Computed values

Task: estimate the r2SCAN+rVV10 result for tetragonal Br₂GdO₂Y [P4mm, No. 99].
Answer: 5d orbital population per Gd atom (occupied states) 1.3, centroid of the occupied Gd 5d PDOS (E_VBM = 0) -2.44 eV, 4f orbital population per Gd atom (occupied states) 7.1, centroid of the occupied Gd 4f PDOS (E_VBM = 0) -2.60 eV, 4d orbital population per Y atom (occupied states) 1.2 and centroid of the occupied Y 4d PDOS (E_VBM = 0) -2.43 eV

Task: estimate the r²SCAN result for hexagonal Se₂SnV [P-6m2, No. 187].
Answer: C_abs/V of a small sphere in water (400–700 nm) 17 μm²/μm³ and C_abs/V of a small sphere in water (700–1350 nm) 6.0 μm²/μm³

Q: What does r2SCAN+rVV10 give for monoclinic Cs₂HgI₄Sn [C2/m, No. 12]?
A: The 5p orbital population per Sn atom (occupied states) is 1.6, the 5p orbital population per I atom (occupied states) is 5.5 and the centroid of the occupied I 5p PDOS (E_VBM = 0) is -1.60 eV.

Q: What does r²SCAN give for tetragonal As₈Cu₃Zr₄ [P-4m2, No. 115]?
A: The N_4d(EF) of Zr in states/(eV·Zr atom) is 0.66, the N_3d(EF) of Cu in states/(eV·Cu atom) is 0.071, the N_4s(EF) of As in states/(eV·As atom) is 0.029 and the N_4p(EF) of As in states/(eV·As atom) is 0.16.

Q: What does r2SCAN+U+rVV10 give for KBa2MnCl8 [P-1]?
A: The mean atomic volume is 27.8 Å^3/atom.

Task: estimate the r2SCAN+rVV10 shifted to the HSE06 gap result for tetragonal CuI₄Li₂ [P-42m, No. 111].
Answer: RI at 589 nm (polarization ⊥ c) 1.90 and c-axis refractive index at 589 nm 2.01

Task: estimate the r2SCAN+U result for CuCr2PuO8 [Cmmm].
Answer: 3d orbital population per Cu atom (occupied states) 9.1, centroid of the occupied Cu 3d PDOS (EF = 0) -3.42 eV, 3d orbital population per Cr atom (occupied states) 4.0, centroid of the occupied Cr 3d PDOS (EF = 0) -3.22 eV, 6d orbital population per Pu atom (occupied states) 1.5 and centroid of the occupied Pu 6d PDOS (EF = 0) -4.78 eV

Q: What does r²SCAN give for monoclinic La₂NiRh [P2₁/m, No. 11]?
A: The main component Vzz of the EFG tensor at Ni is 3.94 ×10²¹ V/m², the Ni-site field-gradient asymmetry parameter is 0.35, the unsigned quadrupole coupling constant (QCC) of Ni is 15.4 MHz, the highest NQR transition frequency for Ni is 7.87 MHz, the main component Vzz of the EFG tensor at Rh is 5.73 ×10²¹ V/m² and the Rh-site field-gradient asymmetry parameter is 0.94.